Compound	Space group	Case	Method	Intragrain lattice thermal conductivity along a for a grain size of 100 nm [W m-1 K-1]	κL along b in a single 100 nm grain [W m-1 K-1]	Phonon thermal conductivity in the c direction inside one 100 nm grain [W m-1 K-1]
Pt2IrO6	C2/m, no. 12	temperature: 600 K	r2SCAN+rVV10	23	40	18
La2HfO5	Pnma, no. 62	temperature: 600 K	r²SCAN	1.6	3.4	1.5
Ca3Te2S	P-3m1, no. 164	temperature: 600 K	r2SCAN+rVV10	1.8	1.8	1.5
krieselite (Al2GeO4F2)	-	temperature: 300 K	r²SCAN	11	11	12